Simulation summary

- gas-phase reaction Ti(SiH3)(OMe)3 → Ti(OMe)3 + SiH3: ωB97M-V//PBE0-D3(BJ) (remark: not checked against measurements) ΔG_rxn at 500 K and 1 bar 106 kJ mol⁻¹, ΔG_rxn at 700 K and 1 bar 70 kJ mol⁻¹